Calculated properties

harmonic transition-state theory on RPBE//rev-vdW-DF2 gives the reaction AlH3(N(CH3)3)* → AlH3* + N(CH3)3* on Mo(110) precovered with 5.3 Br per nm² (1.12 nm² cell) (remark: the layer rearranges into a higher form than its reference, and a lower one may exist; only an estimate, as no saddle converged; may be too fast, as any rise to the separated fragments isn't counted) a log₁₀ of the reaction probability per gas-surface collision at 300 °C, without blocking by the layer of -1.4.
r²SCAN predicts that Ga impurity in hafnium mononitride (HfN) in Fm-3m, No. 225 (chemical-potential range limited by precipitation of the pure elements or by vacancies forming spontaneously, without other compounds as competing phases) (remark: not checked against measurements; this route is in doubt) has an activation energy for interstitial diffusion at equilibrium under Hf-rich conditions, referenced to the most stable site of 8.54 eV and an activation energy for interstitial diffusion at equilibrium under N-rich conditions, referenced to the most stable site of 9.00 eV.
r²SCAN gives an O atom (bonded to 3 In and 1 Ga; 3.98 Å from the defect) at an O vacancy (charge +2; the missing O was bonded to 1 In, 1 Ga and 1 Zn; nearest metals Ga at 1.9 Å, Zn at 2.0 Å, In at 2.6 Å, Ga at 3.3 Å and Ga at 3.3 Å) in a-InGaZnO (In:Ga:Zn = 2:1:2) (remark: such values missed their lab check; a learned potential made the glass; includes a lasting rearrangement of the glass) a ¹⁷O quadrupolar coupling constant C_Q of -2.66 MHz and an electric-field-gradient (EFG) asymmetry η of 0.68.
HSE06 gives a germanium–hafnium defect pair (GeAl–HfAl) in aluminum nitride (AlN) (charge +1, spin 1/2, about C1 symmetry, nucleus: N with 3 Al at 1.89 to 1.91 Å and 1 Ge at 1.92 Å, 1.92 Å from the atom with the most spin) (remark: this charge is never the stable one) a ¹⁴N Fermi contact hyperfine constant of 37.6 MHz, a ¹⁴N dipolar HFCC A_dip (A∥ = A_iso + 2A_dip) of 3.43 MHz, a ¹⁴N quadrupole coupling constant e²qQ/h of 1.76 MHz, an EFG asymmetry (V_xx − V_yy)/V_zz of 0.24, a N↑ − N↓ in the atom's Voronoi cell of 0.083 electrons and a net s-electron spin within the atom's projector augmented-wave sphere of 0.012 electrons.
HSE06 ΔSCF on r²SCAN geometries gives an O atom (neighbours Zn at 1.91 Å (which has 4 O), Zn at 1.93 Å (4 O), Zn at 1.96 Å (4 O); 3.11 Å from the defect) at an O vacancy (charge +2; the missing O was bonded to 2 In and 2 Zn; nearest metals Zn at 1.8 Å, In at 2.6 Å, Zn at 2.6 Å, In at 2.7 Å and In at 3.4 Å) in amorphous In-Ga-Zn oxide (In:Ga:Zn = 2:1:3) (remark: not checked against measurements; a learned potential made the glass; includes a lasting rearrangement of the glass; without the cell's charged background, about 0.2 eV higher per unit of positive charge) a core-electron binding energy shift ΔCEBE of O 1s from the O mean in the defect-free film of -0.62 eV.
HSE06 ΔSCF on r²SCAN geometries gives Na on Sr's site next to interstitial H in tetragonal SrTiO3 in I4/mcm (charge 0, atom: O with 1 H at 0.97 Å, 2 Ti at 2.11 Å and 3 Sr at 2.75 to 3.08 Å, 1.0 Å from the defect) (remark: such values missed their lab check) an O 1s XPS chemical shift vs. the equivalent site in the defect-free crystal of 2.27 eV and an O 1s BE shift referenced to the mean over O sites in the pristine host of 2.27 eV.
DLPNO-CCSD(T)/CBS//B3LYP-D4 plus ωB97M-V/SMD solvation predicts that the aqueous cleavage of the Si-N bond of SiF3-NHCH3 (a cluster model of SiCN) by water (3 further explicit waters, in pure water, associative path) (remark: this method missed its lab check; the change with temperature is unreliable; ωB97M-V's Si-N barriers are far below those from measured etch rates) has a log10 of the pseudo-first-order Eyring rate constant per bond in s⁻¹ at 80 °C in pure water of 5.7 and a log10 of the pseudo-first-order Eyring rate constant per bond in s⁻¹ at 160 °C in pure water of 6.4.
rev-vdW-DF2 on r²SCAN+rVV10 geometries predicts that the reaction Mg-O + HF → Mg-F + H-O of one molecule with one Mg-O bond in amorphous MgAl2O4 (at one 2.01 Å bond picked for a low transition state, with the attacked Mg bonded to 5 O, and the leaving O to 2 Al and 1 Mg at angles of 98° and 151° to the bond) (remark: barely checked against measurements; a learned potential made the glass; probably about 0.2 eV too low, to judge by coupled cluster on molecules; the search is unsure in glasses with a metal; the attacked bond doesn't fully break) has an E(TS) − E(free molecule) − E(empty glass) of -0.36 eV.